Calculated properties

formula	symmetry	system	method	remark	m_e* [m_0]
AgHg2AlS4	Ama2	-	r2SCAN+D3(BJ)	-	0.14
Cs2LiAgBr4	P4mm	-	rVV10	-	0.31
ZrBrCl	R3m	-	rVV10	-	0.69
Ga2Si2O7	P21/c	-	PBEsol	-	0.38
SrPb2V2O8	R-3m	-	WC	-	0.98
Mg2Cd2Te3S	Cm	-	GLLB-SC	-	0.20
ordered Sn0.5Ge1.5O3	R3	-	rev-vdW-DF2	-	1.28
ordered SnS1.5Se0.5	P-1	freestanding sheet, 1-layer slab	HSE06+D3	-	0.34
ordered PbSe0.25Te0.75	P-1	-	r²SCAN	doubtful	0.15
Ba3Sr3Bi2SbCl3	Cm	-	PBEsol	doubtful	0.40
K2Rb2CdP2	R3m	-	r²SCAN	-	0.29
barium platinate	C2/m	-	vdW-DF-cx	-	1.09
4H-silver iodide	-	freestanding sheet, 1-layer slab	rVV10	-	0.37
ZrTiI4	Cm	sheet, 1 layer	rVV10	-	0.81
ZrTeS4	C2/m	freestanding sheet, 3-layer	r2SCAN+D3(BJ)	doubtful	0.24
Cu3ScIn2O6	C2/m	-	PBEsol	-	0.63
HfP2O6F2	P-3m1	-	HSE12s	-	0.94
ordered Mg0.25Cd0.75Se	P-43m	-	HLE17	-	0.18
ordered Mg0.2Zn0.8O	I4/mmm	-	PBEsol	doubtful: it relaxed to a cell whose proportions differ from the given one's by over 8%	0.21
VFe4AlSi2	R-3m	-	r²SCAN	doubtful	2.18
K3Cl2I	P-3m1	-	r²SCAN	-	0.42
MgTeMoO6	P21212	freestanding sheet, 1-layer slab	r2SCAN+rVV10	-	1.08
In6As5P	P31m	-	r²SCAN	doubtful: the gap is so narrow that the bands may be inverted	0.02
ordered HfS1.5Se0.5	Pm	freestanding sheet, 1-layer slab	optB88-vdW	-	0.42
BaAlGaSe4	Ama2	-	r2SCAN+D3(BJ)	-	0.44
Bi4MoWO12	Cm	-	r²SCAN	doubtful	4.49
MgAl2Se2S2	C2	-	LDA	-	0.28
CsRb3Sc4S8	R3m	-	r2SCAN+rVV10	-	0.74
MgCd2STe2	Cm	-	OFR2	-	0.14
InRhF6	C2/m	freestanding sheet, 1-layer slab	rVV10	-	1.58
NaSrAs	F-43m	-	revTPSS	-	0.18
SrPb2I2Br4	Pm	-	r2SCAN+rVV10	-	0.48